{"formula": "(101)-oriented alpha-cristobalite SiO2 with 4.9 Q3 Si-OH surface sites per nm²", "case": "band of the Hf-Cl stretch of Cl bonded to Hf (mixed with the bend of OH bonded to C and Hf; one mode per cell) at the reacting site after the step O-HfCl3* + glycol → O-HfCl2(OCH2CH2OH)* + HCl (earlier: HfCl4 binds at O-H and loses Cl as HCl), 1.6 nm² cell", "xc": "DFT-PBEsol", "remark": "not checked against measurements; another conformer than in r2SCAN+rVV10; the product may have lower forms; less sure, as it couples to atoms that were held; rough, from few k-points", "absolute IR intensity A per cell (E ∥ surface, both directions summed) [km/mol]": 38}
{"formula": "single O2 molecule in an interstitial position in low-density (4.75 g/cm³) amorphous InGaZnO4", "case": "mean over sites beside voids, Fermi level at the conduction band minimum, against O2 gas", "xc": "DFT-r2SCAN", "remark": "a learned potential made the glass; not checked against measurements, and a related check on crystals missed; without dispersion", "formation energy in charge state 0 [eV]": -0.18, "formation energy in charge state -1 [eV]": -0.52, "formation energy in charge state -2 [eV]": -0.39}
{"formula": "thermal ALD of CuAl2 on Al/Cu-terminated θ-CuAl2(101) from Cu(acac)2, then Al(CH3)3", "case": "doses: 10 Pa for 2 s then 100 Pa for 10 s, with 5 s purges, acac: acetylacetonate", "xc": "a mean-field microkinetic model on r2SCAN+rVV10//rev-vdW-DF2 (worse than guessing on published processes)", "remark": "this model missed its lab check; growth from the precursor alone may be false; the precursor already loosens a ligand as it lands; the model has no sink for the precursor's carbon, so any that stays limits growth; saturation is unsure, as dense layers rebuild the surface; no growth of CuAl2, with solid C favoured; that may be false, as this functional puts deposition too far uphill; the co-reactant alone keeps depositing its own metal", "net growth per cycle (GPC) of Al at 200 °C [atoms/nm²]": 0.00, "net growth per cycle (GPC) of Cu at 200 °C [atoms/nm²]": 0.00}
{"formula": "ordered In0.25Al0.75P", "sg": "P-43m", "case": "In-site Pd, an ordered alloy, in the growth that favours it most, with chemical potentials relative to the elements of -0.79 eV for Pd and -0.4 eV for In", "xc": "r2SCAN with HSE06 band edges", "remark": "an unsure finite-size correction; not checked against measurements", "E_form at the VBM (q = -3) [eV]": 8.06}
{"formula": "H-terminated 4H-SiC(0001) with one H per surface Si", "case": "reaction Si-H* + SiH3(NiPr2) → Si-SiH3* + HNiPr2 (ligand exchange on a hydrogen-ended surface), 0.98 nm² cell", "xc": "HSE06-D3(BJ)//r2SCAN+rVV10 with a ωB97M-V cluster correction", "remark": "not checked against measurements; a lower path may exist; on the hexagonally stacked one of this polytype's two terraces", "E_act from the largest minimum-to-saddle rise [eV]": 2.11, "E(TS) − E(separated reactants) [eV]": 1.56, "back-reaction barrier, largest climb from a minimum to a saddle point [eV]": 1.68, "overall barrier E_b (biggest climb from any state to a downstream state, up to and including desorption) [eV]": 2.11}
{"formula": "Si–O bond cleavage in Si(OH)3-OH by H3PO4 with H3O⁺ in aqueous solution", "case": "3 further explicit waters, etchant at 1 mol/L, its parts already together, associative path", "xc": "B3LYP-D4/C-PCM", "remark": "this method missed its lab check", "Gibbs free energy at 25 °C of the upper point relative to the lower point (points taken from the ωB97M-V barrier) [kJ mol⁻¹]": 42.8}
{"formula": "SiH3CH3/C54-TiSi2(111) (Si-terminated, Si precoverage 8.8 nm⁻²)", "case": "1.36 nm² cell", "xc": "optB88-vdW//rev-vdW-DF2", "remark": "the same calculation in rev-vdW-DF2 missed its lab check on clean surfaces; it binds differently on the clean surface", "adsorption energy penalty vs. the clean surface (positive = weaker binding) [eV]": 0.05}
{"formula": "bare MgO(100)", "case": "N atom (bonded to 2 C and Zr, and to Mg of the surface; N-C 1.46 Å, N-Zr 2.09 Å, N-surface Mg 2.45 Å) of intact adsorbed Zr(NMe2)4, coverage 0.71 per nm²", "xc": "HSE06 ΔSCF on r2SCAN+rVV10 geometries", "remark": "its lab check passed, but had no case like this", "N 1s binding energy (referenced to the vacuum level of the adsorbate-free surface, calibrated to one measured line) [eV]": 402.73}
{"formula": "Si on Hf's site near the interface of HfO2 on Si(001)", "case": "3.5 Å into the amorphous HfO2 from interface 1, the upper (001) face of Si against HfO2, at a site bonded to 8 O", "xc": "DFT-r2SCAN", "remark": "one site in one model; shallow levels aren't counted", "stable charge state throughout the Si band gap [e]": 0.00}
{"formula": "non-crystalline In–Ga–Zn oxide with [In]:[Ga]:[Zn] = 2:3:1", "case": "Ga atom (bonded to 5 O; 3.25 Å from the defect) at interstitial H (charge -1; as H on metal; nearest metals In at 1.9 Å, In at 2.0 Å, Ga at 3.0 Å, Ga at 3.2 Å and In at 3.4 Å)", "xc": "DFT-r2SCAN", "remark": "such values missed their lab check; a learned potential made the glass; the structure isn't a minimum in HSE06; usually not the lowest form at this charge", "gallium-71 quadrupolar coupling C_Q [MHz]": -13.4, "electric field gradient asymmetry parameter": 0.56}
{"formula": "amorphous Ga-Zn-O with Ga:Zn = 5:1", "case": "Ga atom (bonded to 4 O at 1.80 to 1.90 Å), defect-free, quenched sample 8", "xc": "r2SCAN with semicore states", "remark": "such values missed their lab check; a learned potential made the glass", "gallium-71 quadrupolar coupling C_Q [MHz]": -13.4}
{"formula": "platinum silicide (PtSi)", "sg": "Pnma", "case": "MnP-type structure, axes b < a < c, in shear on (010) along [100], other stresses relaxed", "xc": "RPBE", "remark": "the same calculation in r2SCAN missed its lab check; in r2SCAN the structure is unstable, or nearly so, even before it's strained; another distortion may set in much earlier; the structure may change to another form before the highest stress; earlier instabilities weren't tested; the crystal gives way abruptly", "ideal shear strength (first maximum of the true stress) [GPa]": 6.38}
{"formula": "clean rutile-type GeO2(110)", "case": "etch step HF(g) → F (on 1 Ge) + H (on 1 O) (HF splitting its H-F bond, starting over Ge and O), 1.07 nm² cell", "xc": "RPBE//r2SCAN+rVV10", "remark": "not checked against measurements; sensitive to the slab's thickness", "reaction energy from separated reactants to product [eV]": -1.10}
{"formula": "tantalum silicide (Ta2Si)", "sg": "I4/mcm", "case": "freestanding 1.17-nm-thick (101)-oriented thin film, 18 atomic layers, both faces Ta-terminated and cut 0.34 Å above the next Si layer, 300 K, current along [1-1-1]", "xc": "PBEsol on rescaled r2SCAN geometries", "remark": "not checked against measurements", "ballistic electrical conductance per unit transverse length [G₀/nm]": 4.87, "Sharvin conductance per unit area [×10¹⁵ S/m²]": 0.323, "specific ballistic conductance (G/A) divided by its bulk value": 0.731, "ratio of electrical conductivity to that of the bulk for a common constant relaxation time": 0.355}
{"formula": "SnSSe (Se/Sn/S, bottom to top) atop monolayer SnS2, AbC AcB stacking", "case": "sites lettered from the bottom, anions in capitals, strained to a common lattice", "xc": "rev-vdW-DF2", "remark": "not checked against measurements", "valence-band maximum (VBM) vs. vacuum above the slab [eV]": -6.387, "CBM vs. vacuum (top surface) [eV]": -5.776}
{"formula": "aqueous Sn-O scission with HF2⁻ as the etching species (Sn(OH)2F-OSn(OH)3 cluster for SnO2)", "case": "3 further explicit waters, etchant at 1 mol/L, a path on which the metal first binds the new group", "xc": "PBE0-D3(BJ)/SMD//B3LYP-D4", "remark": "this method missed its lab check; includes the metal's uptake of water; the metal may hold too few waters; forms with a further bridge, which can be much lower, were left out", "Gibbs free energy of association of the separated reactants into the reactant complex at 25 °C [kJ mol⁻¹]": -88.4, "Gibbs free energy difference ΔG at 25 °C of transition state 1 (Sn-F formation accompanied by H transfer) with respect to the sum of the isolated reactants [kJ mol⁻¹]": -68.3, "G_rel of the 1st intermediate (intact bond, new metal-bound group other than H2O, T = 25 °C, referenced to separated reactants) [kJ mol⁻¹]": -112.9, "free energy of the second transition state (Sn–F bond formation and hydrogen transfer) with respect to the isolated reactants at 25 °C [kJ mol⁻¹]": -74.5, "Gibbs free energy of the second intermediate (bond intact, new non-water ligand on the metal) relative to the separated reactants at 25 °C [kJ mol⁻¹]": -148.0, "Gibbs energy of the third transition state relative to the separated reactants (Sn-O forms and Sn-O breaks, 25 °C) [kJ/mol]": -63.0}